Compound	System	Theory	Remark	Result
Br-passivated 2×1 Si(100) surface with each dimer atom capped by a single Br	one impact of a neutral 5 eV Cl atom, perpendicular incidence, path 0.93 Å from Br lying 2.1 Å above the top and 0.70 Å from Si lying at the top itself, slab temperature 0 K, depths referenced to the highest host atom, positive downward	r²SCAN molecular dynamics	one trajectory, not a mean	slab kinetic energy at 279 fs 1.52 eV; slab kinetic energy at 447 fs 1.49 eV
bare amorphous InGaZnO4	one impact of a neutral 15 eV Ar atom, incident along the normal, on a line that passes 0.86 Å from O 2.0 Å below the top and 1.02 Å from Zn 2.0 Å below the top, slab at 0 K, depths below the host's highest atom, negative above it	r²SCAN molecular dynamics	the total energy wasn't well conserved; one trajectory, not a mean; a learned potential made the glass	slab kinetic energy at 514.7 fs 3.68 eV
amorphous SiO2 carrying 2.1 Me3SiO and 2.1 OH per square nanometre	one impact of a neutral 25 eV Ar atom, along the normal, aimed 0.1 Å from the highest Si atom, closest distance of the line 1.55 Å to H 1.8 Å above the top and 1.67 Å to H 1.9 Å above the top, with the slab at 0 K, depths taken from the host's highest atom, positive beneath, negative above	r²SCAN molecular dynamics	the total energy wasn't well conserved; one trajectory, not a mean; a learned potential made the glass	slab kinetic energy at 49.1 fs 12.65 eV; slab kinetic energy at 72.6 fs 11.57 eV; slab kinetic energy at 94.1 fs 11.92 eV; slab kinetic energy at 115.6 fs 9.77 eV; slab kinetic energy at 156.4 fs 7.95 eV; slab kinetic energy at 400.2 fs 5.75 eV
rearranged form of amorphous Al2O3 with F	one impact of a neutral 25 eV H atom, incident along the normal, on a line that passes 1.32 Å from F 0.7 Å above the top and 1.45 Å from Al 0.5 Å below the top, slab at 0 K, depths below the host's highest atom, negative above it	r²SCAN molecular dynamics	one trajectory, not a mean; a learned potential made the glass	slab kinetic energy at 0.1 fs 0.00 eV; slab kinetic energy at 1 fs 0.00 eV; slab kinetic energy at 2 fs 0.00 eV; slab kinetic energy at 2.9 fs 0.00 eV; slab kinetic energy at 3.8 fs 0.00 eV; slab kinetic energy at 4.7 fs 0.01 eV